Q: What does r2SCAN+rVV10 give for SiO2(101) [P41212]/trigonal HfS2(0001)?
A: The work of separation is 0.741 J/m², the shortest distance across is 1.86 Å and the interface dipole is 0.361 eV.

Task: estimate the r2SCAN+rVV10 result for Fm-3m Ca(100) on Fm-3m CaS(100), fit 2 (remark: this method failed a lab check: work of separation).
Answer: work of separation 0.524 J/m²

Task: estimate the r2SCAN+rVV10 result for orthorhombic Sc2Te3(001)/rhombohedral BaTiO3(11-20).
Answer: work of separation 1.28 J/m², shortest distance across 1.91 Å and interface dipole 0.738 eV

Q: What does r2SCAN+rVV10 give for cubic BaF2(111)/hexagonal Si3N4(10-10)?
A: The work of separation is 1.41 J/m², the shortest distance across is 1.66 Å and the interface dipole is -1.28 eV.

Q: What does r2SCAN+rVV10 give for F-43m AlAs(110) on I-42d CdSnP2(110)?
A: The work of separation is 1.81 J/m², the shortest distance across is 2.34 Å and the interface dipole is 0.0145 eV.

Task: estimate the r2SCAN+rVV10 result for the PdTeSe homobilayer (remark: this method failed a lab check: work of separation).
Answer: work of separation 0.598 J/m²

Task: estimate the r2SCAN+rVV10 result for hexagonal TaS2(0001)/orthorhombic ZrSi2(001), fit 2.
Answer: work of separation 1.11 J/m², shortest distance across 2.30 Å and contact potential 1.69 eV

Q: What does r2SCAN+rVV10 give for cubic ZnSe(110)/orthorhombic KNbO3(010)?
A: The work of separation is 0.801 J/m², the shortest distance across is 2.07 Å and the interface dipole is 1.77 eV.

Q: What does r2SCAN+rVV10 give for Pm-3n W(111) on I41/amd YVO4(100) (remark: this method failed a lab check: work of separation)?
A: The work of separation is 2.07 J/m².

Task: estimate the r2SCAN+rVV10 result for orthorhombic SrZnO2(101)/cubic InSb(100).
Answer: work of separation 0.937 J/m², shortest distance across 2.17 Å and interface dipole -1.54 eV

Q: What does r2SCAN+rVV10 give for hexagonal Ti3Al(0001)/hexagonal BN(0001) (remark: this method failed a lab check: work of separation)?
A: The work of separation is 0.386 J/m².

Q: What does r2SCAN+rVV10 give for hexagonal Y5Si3(10-10)/hexagonal Ti2AlN(0001)?
A: The work of separation is 3.61 J/m², the shortest distance across is 2.53 Å and the contact potential is -0.534 eV.

Q: What does r2SCAN+rVV10 give for P63/mmc Zr(10-10) on P42/n Nb3Si(120)?
A: The work of separation is 4.22 J/m², the shortest distance across is 2.67 Å and the contact potential is -0.476 eV.

Q: What does r2SCAN+rVV10 give for cubic Pd(111)/cubic ScAl3(111)?
A: The work of separation is 4.45 J/m², the shortest distance across is 2.32 Å and the contact potential is 0.934 eV.

Q: What does r2SCAN+rVV10 give for a film of CuAu(101) on TeO2(101) (remark: this method failed a lab check: a work of adhesion's change between two substrates)?
A: The work of separation is 0.680 J/m², the work of adhesion (at most twice the metal's surface energy) is 0.680 J/m² and the contact angle is 121 degrees.

Task: estimate the r2SCAN+rVV10 result for monoclinic ZrO2(11-1)/monoclinic HfO2(11-1).
Answer: work of separation 2.83 J/m², shortest distance across 2.05 Å and interface dipole -0.248 eV

Q: What does r2SCAN+rVV10 give for hexagonal Ti2GaC(0001)/hexagonal AlN(10-10), fit 4 (remark: this method failed a lab check: work of separation)?
A: The work of separation is 3.03 J/m².

Task: estimate the r2SCAN+rVV10 result for Fm-3m LiF(100) on I4/mmm La2O2Te(102).
Answer: work of separation 0.386 J/m², shortest distance across 2.02 Å and interface dipole -0.0888 eV

Q: What does r2SCAN+rVV10 give for Fm-3m TiN(100) on F-43m TiCoSb(100) (remark: this method failed a lab check: work of separation)?
A: The work of separation is 2.20 J/m².

Q: What does r2SCAN+rVV10 give for hexagonal CdBr2(0001) [4H polytype]/cubic BaSnO3(100)?
A: The work of separation is 0.292 J/m², the shortest distance across is 3.13 Å and the interface dipole is -0.392 eV.

Q: What does r2SCAN+rVV10 give for R-3m Al4C3(0001) on Pm-3m SrTiO3(100)?
A: The work of separation is 1.61 J/m², the shortest distance across is 1.91 Å and the interface dipole is -0.275 eV.

Q: What does r2SCAN+rVV10 give for cubic Pt(111)/hexagonal WC(10-10)?
A: The work of separation is 4.69 J/m², the shortest distance across is 1.99 Å and the contact potential is 0.331 eV.

Q: What does r2SCAN+rVV10 give for tetragonal WO3(001)/cubic LaAlO3(100)?
A: The work of separation is 1.38 J/m², the shortest distance across is 1.83 Å and the interface dipole is 1.75 eV.

Q: What does r2SCAN+rVV10 give for cubic Al(100)/tetragonal ZrAl3(001)?
A: The work of separation is 3.21 J/m², the shortest distance across is 2.91 Å and the contact potential is 0.0585 eV.

Task: estimate the r2SCAN+rVV10 result for Fm-3m Ag(100) on Fm-3m KF(100) (remark: this method failed a lab check: work of separation).
Answer: work of separation 0.318 J/m²

Q: What does r2SCAN+rVV10 give for Pnma MoO3(100) on P-3m1 MgCl2(0001)?
A: The work of separation is 0.142 J/m², the shortest distance across is 3.13 Å and the interface dipole is -0.0652 eV.

Task: estimate the r2SCAN+rVV10 result for cubic TiW(111) [bcc (111)]/orthorhombic Ni2Si(100).
Answer: work of separation 5.28 J/m², shortest distance across 2.46 Å and contact potential -1.30 eV

Task: estimate the r2SCAN+rVV10 result for cubic ScS(100)/hexagonal Ti2AlC(0001).
Answer: work of separation 2.58 J/m², shortest distance across 2.54 Å and contact potential -2.03 eV

Task: estimate the r2SCAN+rVV10 result for cubic Co2MnSi(110)/orthorhombic GdGaO3(001) (remark: this method failed a lab check: work of separation).
Answer: work of separation 1.78 J/m²

Task: estimate the r2SCAN+rVV10 result for trigonal BeF2(10-10)/tetragonal MnF2(100).
Answer: work of separation 1.27 J/m², shortest distance across 1.56 Å and interface dipole 1.30 eV

Task: estimate the r2SCAN+rVV10 result for cubic BaZrO3(110)/orthorhombic BaCeO3(001).
Answer: work of separation 2.64 J/m², shortest distance across 2.09 Å and interface dipole 0.355 eV

Q: What does r2SCAN+rVV10 give for TiO2(101) [I41/amd]/rhombohedral Ba3W2O9(01-12)?
A: The work of separation is 0.624 J/m², the shortest distance across is 2.00 Å and the interface dipole is 1.08 eV.